Simulation summary

GeF2 (#62) by HSE06 => calculated VBM–CBM gap 5.12 eV
Mn2(CO3)(SeO3) (#11) by r2SCAN+U => calculated smallest valence-to-conduction band separation at the same k-point 3.84 eV
CsNiO2 (#15) by r2SCAN+U => highest magnetic moment on any atom 1.75 μ_B, net magnetization 0.00 T, lowest energy among non-FM spin configurations, referenced to FM -63 meV per magnetic atom
Tm3AuN (#221) by r2SCAN (remark: 4f moments left out) => magnetization M 0.19 μB/atom
BiNbSe2Br5 (F222) by r2SCAN+D4 => magnetization M 0.00 μB/atom
SrMgTe2 (#14) by HSE06 => calculated VBM–CBM gap 2.71 eV
AgGaSi2As4 (I-4) by r2SCAN+rVV10 => crystallographic density Dx 5.02 g/cm^3, E_coh per atom 3.63 eV/atom
LaPtSb (#186) by r2SCAN+rVV10 => E_f -1.32 eV/atom
YPdB4 (#65) by PBE => E_f -0.45 eV/atom
LaI2 (#164) by r2SCAN+rVV10 => E_f -1.58 eV/atom
Tl2MnSe4 (#120) by r2SCAN => average volume per atom 34.5 Å³/atom
ZnMoTeO6 (#18) by HSE06 => calculated VBM–CBM gap 4.20 eV
BaCuS2 (Cmce) by HSE06 => calculated VBM–CBM gap 1.36 eV
Mo3O8 (Cmmm) by r2SCAN+U => bulk elastic modulus 191 GPa
K2HfS3 (#12), gap: HSE06, wavelength: 589, thickness: 500 by r2SCAN => calculated Kane parameter Ep for the transition across the lowest direct bandgap 0.07 eV
CsCuZnF6 (Imma) by PBE => average volume per atom 15.9 Å³/atom
Mn2O3(OH) (#11) by r2SCAN+U => calculated smallest valence-to-conduction band separation at the same k-point 1.39 eV
Ti2Ni5Pt (#63) by PBEsol => average volume per atom 11.9 Å³/atom
CrS (C2/c) by HSE06 => calculated smallest valence-to-conduction band separation at the same k-point 1.71 eV
PtCuBe2 (#67) by r2SCAN => crystallographic density Dx 10.75 g/cm^3, E_hull (compound itself excluded from the hull) 40 meV/atom, E_coh per atom 4.74 eV/atom, N(EF) 0.32 per eV per atom
C4H8S2Br2 (#5) by r2SCAN+D4 => crystallographic density Dx 2.15 g/cm^3, E_hull (compound itself excluded from the hull) 72 meV/atom
CaBe2As2 (#164) by r2SCAN => average volume per atom 17.7 Å³/atom
RbSnCl3 (P213) by r2SCAN => crystallographic density Dx 2.74 g/cm^3, E_hull (compound itself excluded from the hull) 37 meV/atom, E_coh per atom 3.18 eV/atom
Fe2Sn3Sb (Fmm2) by PBE => highest magnetic moment on any atom 2.00 μ_B, net magnetization 0.00 T, magnitude of the spin polarisation P at the Fermi energy 0.0 %, lowest energy among non-FM spin configurations, referenced to FM -1 meV per magnetic atom
Ca2La2Cu4O9 (#12) by HSE06 => calculated smallest valence-to-conduction band separation at the same k-point 2.88 eV
NbTeI3 (#13), element: Nb by PBEsol+U+V => average Hubbard interaction ⟨U⟩ by the linear-response (LR) method 3.36 eV, average metal–ligand intersite Hubbard V from linear response 0.24 eV, PBEsol+U+V d-orbital weight at the VBM 29 %
Li2Cu2ThS4 (#166) by HSE06 => calculated VBM–CBM gap 0.81 eV
LiMn2ScO4 (Cmmm) by r2SCAN+U => E_f -2.61 eV/atom
CsNaHgCl4 (#82) by HSEsol => calculated VBM–CBM gap 4.61 eV
LuCo2Sn (Fm-3m) by r2SCAN => average volume per atom 16.1 Å³/atom
MnVO3 (#9) by r2SCAN+U => crystallographic density Dx 4.93 g/cm^3
orthorhombic FeV2O4 by PBE+U => calculated smallest valence-to-conduction band separation at the same k-point 1.43 eV